Computed values

Be$_3$Zn$_3$S$_4$Te$_2$ (P3m1) by HSE06 => volume 19.8 Å³/atom
K$_2$MnCl$_4$Br$_2$ (I4/mmm), under uniaxial strain of -1.2% in the [001] direction by HSE06 => calculated band gap 1.27 eV
C$_{26}$H$_{26}$F$_2$N$_2$S$_3$ (P$\bar{1}$) by r2SCAN+D3(BJ) (remark: doubtful: it includes the strain energy of another functional's geometry) => formation energy -0.12 eV/atom
Co$_3$Ni$_4$ (I4/mmm), at 6 gigapascals by r2SCAN => density of states within about 0.2 eV of the Fermi level 0.880 states/eV per atom, spin polarisation near the Fermi level -71.88 %, largest spin moment on one atom 1.889 μB